First-principles data

AgSbSe [P21/c] | DFT (r2SCAN) | volume: 25.5 Å³ per atom
FeAuSi2 [P2/c] | DFT (r2SCAN) | formation enthalpy: -0.14 eV/atom